monoclinic Hf2Ta4C3As3 in C2/c | DFT-r2SCAN | mean Bader basin volume (Hf) 12.0 Å³ | mean Bader basin volume (Ta) 12.8 Å³ | mean Bader basin volume (C) 12.6 Å³ | mean Bader basin volume (As) 20.8 Å³
tetragonal Sr2Pd4CuGa3 in P-4m2 | DFT-r2SCAN | mean Bader basin volume (Sr) 18.3 Å³ | mean Bader basin volume (Pd) 23.0 Å³ | mean Bader basin volume (Cu) 16.0 Å³ | mean Bader basin volume (Ga) 17.0 Å³
trigonal AgPtAuF6 in P-31c | DFT-r2SCAN | mean Bader basin volume (Ag) 20.1 Å³ | mean Bader basin volume (Pt) 12.6 Å³ | mean Bader basin volume (Au) 23.3 Å³ | mean Bader basin volume (F) 12.7 Å³
orthorhombic NiRu3P2 in Pmc2_1 | DFT-r2SCAN | mean Bader basin volume (Ni) 10.5 Å³ | mean Bader basin volume (Ru) 13.6 Å³ | mean Bader basin volume (P) 12.1 Å³
Au8Zn3Al2 in Cmmm | DFT-r2SCAN | mean Bader basin volume (Au) 22.1 Å³ | mean Bader basin volume (Zn) 11.4 Å³ | mean Bader basin volume (Al) 6.4 Å³
rhombohedral SrFe12B6 in R-3m | DFT-r2SCAN | mean Bader basin volume (Sr) 16.2 Å³ | mean Bader basin volume (Fe) 10.9 Å³ | mean Bader basin volume (B) 9.6 Å³
orthorhombic K2Ag2SnTe4 in Fmm2 | r²SCAN+rVV10 | mean Bader basin volume (K) 21.9 Å³ | mean Bader basin volume (Ag) 22.5 Å³ | mean Bader basin volume (Sn) 24.2 Å³ | mean Bader basin volume (Te) 42.9 Å³
Pr3NdZr4O14 in R-3m | DFT-r2SCAN | mean Bader basin volume (Pr) 17.0 Å³ | mean Bader basin volume (Nd) 16.5 Å³ | mean Bader basin volume (Zr) 10.1 Å³ | mean Bader basin volume (O) 14.5 Å³
orthorhombic C4H6BF4LiO2 in P2_12_12_1 | r²SCAN+rVV10 | mean Bader basin volume (Li) 3.0 Å³ | mean Bader basin volume (H) 6.4 Å³ | mean Bader basin volume (B) 1.0 Å³ | mean Bader basin volume (C) 7.6 Å³ | mean Bader basin volume (O) 16.0 Å³ | mean Bader basin volume (F) 16.2 Å³
monoclinic Hf3Ti4Sn2 in C2/m | DFT-r2SCAN | mean Bader basin volume (Hf) 20.9 Å³ | mean Bader basin volume (Ti) 14.9 Å³ | mean Bader basin volume (Sn) 28.0 Å³
orthorhombic NiPtZn6 in Fmmm | DFT-r2SCAN | mean Bader basin volume (Ni) 12.6 Å³ | mean Bader basin volume (Pt) 19.4 Å³ | mean Bader basin volume (Zn) 12.6 Å³
triclinic C8H6Cl2LiN2O5 in P-1 | r²SCAN+rVV10 | mean Bader basin volume (Li) 3.1 Å³ | mean Bader basin volume (C) 8.1 Å³ | mean Bader basin volume (O) 18.9 Å³ | mean Bader basin volume (N) 20.8 Å³ | mean Bader basin volume (H) 2.0 Å³ | mean Bader basin volume (Cl) 28.0 Å³
orthorhombic TaSi in Immm | DFT-r2SCAN | mean Bader basin volume (Ta) 15.7 Å³ | mean Bader basin volume (Si) 17.1 Å³
Sr2InN in P21/m | r²SCAN+rVV10 | mean Bader basin volume (Sr) 20.9 Å³ | mean Bader basin volume (In) 45.5 Å³ | mean Bader basin volume (N) 21.3 Å³
tetragonal Ni2CuAl in P4/mmm | DFT-r2SCAN | mean Bader basin volume (Ni) 13.6 Å³ | mean Bader basin volume (Cu) 12.1 Å³ | mean Bader basin volume (Al) 5.5 Å³
tetragonal LaRhZnSi2 in I-4m2 | DFT-r2SCAN | mean Bader basin volume (La) 20.6 Å³ | mean Bader basin volume (Rh) 20.1 Å³ | mean Bader basin volume (Zn) 13.6 Å³ | mean Bader basin volume (Si) 17.4 Å³